First-principles data

an isolated pair of neutral Fe and Cu atoms, lowest electronic state found, spin-unrestricted; scalar-relativistic r2SCAN; number of unpaired electrons (nα − nβ) at r = 0.7 Å: 3; number of unpaired electrons (nα − nβ) at r = 0.8 Å: 3; number of unpaired electrons (nα − nβ) at r = 0.9 Å: 3; number of unpaired electrons (nα − nβ) at r = 1 Å: 3; number of unpaired electrons (nα − nβ) at r = 1.1 Å: 3; number of unpaired electrons (nα − nβ) at r = 1.2 Å: 3
Si + Tc system (two neutral atoms in free space), lowest electronic state found, spin-unrestricted; scalar-relativistic r2SCAN; number of unpaired electrons (nα − nβ) at r = 1.1 Å: 1; number of unpaired electrons (nα − nβ) at r = 1.2 Å: 1; number of unpaired electrons (nα − nβ) at r = 1.3 Å: 1; number of unpaired electrons (nα − nβ) at r = 1.4 Å: 1; number of unpaired electrons (nα − nβ) at r = 1.5 Å: 3; number of unpaired electrons (nα − nβ) at r = 1.6 Å: 3
an isolated pair of neutral Al and Mn atoms, lowest electronic state found, spin-unrestricted; scalar-relativistic r2SCAN (remark: spin-contaminated, so the true ground state's may differ); number of unpaired electrons (nα − nβ) at r = 0.8 Å: 0.00; number of unpaired electrons (nα − nβ) at r = 1.6 Å: 4; number of unpaired electrons (nα − nβ) at r = 1.8 Å: 4; number of unpaired electrons (nα − nβ) at r = 2 Å: 4; number of unpaired electrons (nα − nβ) at r = 2.2 Å: 4
Ni + La system (two neutral atoms in free space), lowest electronic state found, spin-unrestricted; scalar-relativistic r2SCAN; number of unpaired electrons (nα − nβ) at r = 0.3 Å: 1; number of unpaired electrons (nα − nβ) at r = 0.35 Å: 1; number of unpaired electrons (nα − nβ) at r = 0.4 Å: 1; number of unpaired electrons (nα − nβ) at r = 0.45 Å: 3; number of unpaired electrons (nα − nβ) at r = 0.5 Å: 5; number of unpaired electrons (nα − nβ) at r = 0.6 Å: 3
Mg + V system (two neutral atoms in free space), lowest electronic state found, spin-unrestricted; scalar-relativistic r2SCAN; number of unpaired electrons (nα − nβ) at r = 2.4 Å: 5; number of unpaired electrons (nα − nβ) at r = 2.6 Å: 5
an isolated pair of neutral Mg and Te atoms, lowest electronic state found, spin-unrestricted; scalar-relativistic Hartree-Fock (remark: unlike r2SCAN's); number of unpaired electrons (nα − nβ) at r = 0.25 Å: 2; number of unpaired electrons (nα − nβ) at r = 0.6 Å: 2; number of unpaired electrons (nα − nβ) at r = 2.4 Å: 2
an isolated pair of neutral Mg and Fe atoms, lowest electronic state found, spin-unrestricted; scalar-relativistic r2SCAN; number of unpaired electrons (nα − nβ) at r = 1.6 Å: 4; number of unpaired electrons (nα − nβ) at r = 1.8 Å: 4; number of unpaired electrons (nα − nβ) at r = 2 Å: 4; number of unpaired electrons (nα − nβ) at r = 2.2 Å: 4
Cr + Nb system (two neutral atoms in free space), lowest electronic state found, spin-unrestricted; scalar-relativistic r2SCAN; number of unpaired electrons (nα − nβ) at r = 0.25 Å: 1; number of unpaired electrons (nα − nβ) at r = 0.3 Å: 3; number of unpaired electrons (nα − nβ) at r = 0.35 Å: 3; number of unpaired electrons (nα − nβ) at r = 0.4 Å: 3; number of unpaired electrons (nα − nβ) at r = 0.45 Å: 3; number of unpaired electrons (nα − nβ) at r = 0.5 Å: 1
N + Cu system (two neutral atoms in free space), lowest electronic state found, spin-unrestricted; scalar-relativistic r2SCAN; number of unpaired electrons (nα − nβ) at r = 0.125 Å: 0.00; number of unpaired electrons (nα − nβ) at r = 0.15 Å: 0.00; number of unpaired electrons (nα − nβ) at r = 0.2 Å: 0.00; number of unpaired electrons (nα − nβ) at r = 0.25 Å: 0.00; number of unpaired electrons (nα − nβ) at r = 0.3 Å: 0.00; number of unpaired electrons (nα − nβ) at r = 0.35 Å: 0.00
Ne + In system (two neutral atoms in free space), lowest electronic state found, spin-unrestricted; scalar-relativistic r2SCAN; number of unpaired electrons (nα − nβ) at r = 0.5 Å: 1; number of unpaired electrons (nα − nβ) at r = 0.6 Å: 1; number of unpaired electrons (nα − nβ) at r = 0.7 Å: 1; number of unpaired electrons (nα − nβ) at r = 0.8 Å: 1; number of unpaired electrons (nα − nβ) at r = 0.9 Å: 3; number of unpaired electrons (nα − nβ) at r = 1 Å: 3
C + Ni system (two neutral atoms in free space), lowest electronic state found, spin-unrestricted; scalar-relativistic MP2 (remark: unlike r2SCAN's); number of unpaired electrons (nα − nβ) at r = 0.5 Å: 4; number of unpaired electrons (nα − nβ) at r = 1 Å: 0.00; number of unpaired electrons (nα − nβ) at r = 1.1 Å: 0.00
Si + Sb system (two neutral atoms in free space), lowest electronic state found, spin-unrestricted; scalar-relativistic r2SCAN; number of unpaired electrons (nα − nβ) at r = 2.2 Å: 1
Be + Tc system (two neutral atoms in free space), lowest electronic state found, spin-unrestricted; scalar-relativistic r2SCAN; number of unpaired electrons (nα − nβ) at r = 0.8 Å: 1; number of unpaired electrons (nα − nβ) at r = 0.9 Å: 1; number of unpaired electrons (nα − nβ) at r = 1 Å: 1; number of unpaired electrons (nα − nβ) at r = 1.1 Å: 3; number of unpaired electrons (nα − nβ) at r = 1.2 Å: 3; number of unpaired electrons (nα − nβ) at r = 1.5 Å: 3
Ne + Ti system (two neutral atoms in free space), lowest electronic state found, spin-unrestricted; scalar-relativistic Hartree-Fock (remark: unlike r2SCAN's); number of unpaired electrons (nα − nβ) at r = 0.2 Å: 2; number of unpaired electrons (nα − nβ) at r = 0.6 Å: 4; number of unpaired electrons (nα − nβ) at r = 0.7 Å: 4; number of unpaired electrons (nα − nβ) at r = 0.8 Å: 4; number of unpaired electrons (nα − nβ) at r = 0.9 Å: 4; number of unpaired electrons (nα − nβ) at r = 1.8 Å: 2
Ar + Ag system (two neutral atoms in free space), lowest electronic state found, spin-unrestricted; scalar-relativistic r2SCAN; number of unpaired electrons (nα − nβ) at r = 2 Å: 1; number of unpaired electrons (nα − nβ) at r = 2.2 Å: 1; number of unpaired electrons (nα − nβ) at r = 2.4 Å: 1; number of unpaired electrons (nα − nβ) at r = 2.6 Å: 1; number of unpaired electrons (nα − nβ) at r = 2.8 Å: 1; number of unpaired electrons (nα − nβ) at r = 3 Å: 1
Mg + Au system (two neutral atoms in free space), lowest electronic state found, spin-unrestricted; scalar-relativistic r2SCAN; number of unpaired electrons (nα − nβ) at r = 0.25 Å: 1; number of unpaired electrons (nα − nβ) at r = 0.3 Å: 3; number of unpaired electrons (nα − nβ) at r = 0.35 Å: 3; number of unpaired electrons (nα − nβ) at r = 0.4 Å: 1; number of unpaired electrons (nα − nβ) at r = 0.45 Å: 3; number of unpaired electrons (nα − nβ) at r = 0.5 Å: 3
P + Nb system (two neutral atoms in free space), lowest electronic state found, spin-unrestricted; scalar-relativistic ωB97M-V (remark: unlike r2SCAN's); number of unpaired electrons (nα − nβ) at r = 0.25 Å: 0.00; number of unpaired electrons (nα − nβ) at r = 0.3 Å: 0.00; number of unpaired electrons (nα − nβ) at r = 0.35 Å: 0.00; number of unpaired electrons (nα − nβ) at r = 0.4 Å: 0.00; number of unpaired electrons (nα − nβ) at r = 1 Å: 0.00; number of unpaired electrons (nα − nβ) at r = 1.2 Å: 2
In + Ba system (two neutral atoms in free space), lowest electronic state found, spin-unrestricted; scalar-relativistic ωB97M-V (remark: unlike r2SCAN's); number of unpaired electrons (nα − nβ) at r = 0.6 Å: 3; number of unpaired electrons (nα − nβ) at r = 0.9 Å: 3
Cu + Cd system (two neutral atoms in free space), lowest electronic state found, spin-unrestricted; scalar-relativistic r2SCAN; number of unpaired electrons (nα − nβ) at r = 0.3 Å: 1; number of unpaired electrons (nα − nβ) at r = 0.35 Å: 1; number of unpaired electrons (nα − nβ) at r = 0.4 Å: 1; number of unpaired electrons (nα − nβ) at r = 0.45 Å: 1; number of unpaired electrons (nα − nβ) at r = 0.5 Å: 3; number of unpaired electrons (nα − nβ) at r = 0.6 Å: 1
B + Ta system (two neutral atoms in free space), lowest electronic state found, spin-unrestricted; scalar-relativistic LDA (remark: unlike r2SCAN's); number of unpaired electrons (nα − nβ) at r = 0.25 Å: 2; number of unpaired electrons (nα − nβ) at r = 0.3 Å: 2; number of unpaired electrons (nα − nβ) at r = 0.35 Å: 2; number of unpaired electrons (nα − nβ) at r = 0.7 Å: 2; number of unpaired electrons (nα − nβ) at r = 0.8 Å: 2; number of unpaired electrons (nα − nβ) at r = 1.3 Å: 0.00
Ru + Os system (two neutral atoms in free space), lowest electronic state found, spin-unrestricted; scalar-relativistic LDA (remark: unlike r2SCAN's); number of unpaired electrons (nα − nβ) at r = 0.45 Å: 2; number of unpaired electrons (nα − nβ) at r = 1.6 Å: 0.00; number of unpaired electrons (nα − nβ) at r = 1.8 Å: 0.00; number of unpaired electrons (nα − nβ) at r = 2 Å: 0.00
Au + Tl system (two neutral atoms in free space), lowest electronic state found, spin-unrestricted; scalar-relativistic r2SCAN; number of unpaired electrons (nα − nβ) at r = 1.8 Å: 0.00; number of unpaired electrons (nα − nβ) at r = 2 Å: 0.00; number of unpaired electrons (nα − nβ) at r = 2.2 Å: 0.00; number of unpaired electrons (nα − nβ) at r = 2.4 Å: 0.00
Li + Ta system (two neutral atoms in free space), lowest electronic state found, spin-unrestricted; scalar-relativistic r2SCAN; number of unpaired electrons (nα − nβ) at r = 0.45 Å: 0.00; number of unpaired electrons (nα − nβ) at r = 0.5 Å: 0.00; number of unpaired electrons (nα − nβ) at r = 0.6 Å: 0.00; number of unpaired electrons (nα − nβ) at r = 0.7 Å: 0.00; number of unpaired electrons (nα − nβ) at r = 0.8 Å: 0.00; number of unpaired electrons (nα − nβ) at r = 0.9 Å: 0.00
Nb + Rh system (two neutral atoms in free space), lowest electronic state found, spin-unrestricted; scalar-relativistic MP2 (remark: unlike r2SCAN's); number of unpaired electrons (nα − nβ) at r = 0.45 Å: 2; number of unpaired electrons (nα − nβ) at r = 0.5 Å: 2; number of unpaired electrons (nα − nβ) at r = 0.7 Å: 4